According to r²SCAN, an arsenic substitutional on oxygen in monoclinic zirconia (q = -1, 3-fold coordinated O site, host O–Zr bond lengths 2.05–2.16 Å) has a Bader charge of Zr (one atom 5.0 Å from the defect's centre) of 2.65 e.